DFT results

Q: What does DFT-PBEsol give for the Y₃IrAg₂ (101̄0) surface [P3̄m1, #164] (d_slab = 8.6 Å)?
A: The computed energy gap is 0.00 eV.

Q: What does evGW@r2SCAN give for NaZnCdInS₄ [Cm, #8]?
A: The computed energy gap is 3.04 eV.